Calculated properties

compound	space group	system	theory	remark	result
AlBaSiF(1 0 0) surface	P4/nmm, No. 129	slab thickness = 12.6 Å	HISS	-	computed minimum direct energy gap 0.420 eV
SnY2C	R-3m, No. 166	H_i^×, 28-atom supercell, elemental reference states	MACE-MPA-0 (machine-learned potential)	-	formation energy -0.41 eV
PdY	P21/m, No. 11	-	MS0	-	D(E) averaged from about 0.4 eV below to about 0.4 eV above EF 0.630 states/eV per atom
CaSc2O4 (calcium scandate)	Cmcm, No. 63	In_Ca, substituted fraction x = 1/6	LAK	doubtful: it includes the strain energy of another functional's geometry	substitution energy E_sub 5.36 eV
GaV3N	Cmcm, No. 63	Ga_V^× (site 2 of 2), 30-atom supercell, elemental reference states	PET-OMat-S (machine-learned potential)	-	formation energy 2.16 eV
Bi2Si2O7	C2/m	In substituting for Si, 1 in 6	HSE06	doubtful: a missing or small moment may come from starting with too little spin, or none	substitution energy E_sub 6.68 eV
Nb5Ru6Pd	Immm	(001) surface, 6.4 Å film	PET-OMat-S (machine-learned potential)	-	surface energy per unit area 2.46 J/m^2
CdI2-type SiS2	P-3m1	Pb substituting for Si, 1 in 9	rVV10	-	substitution energy E_sub 2.65 eV